DFT-r2SCAN gives Sc₂Fe₂RuAl (Cmcm) a largest atomic moment of 2.56 μB, a magnetisation of 0.00 T, a size of the spin polarisation at Fermi level of 0.00 % and a lead of parallel spins over the best other order of -13 meV per magnetic atom.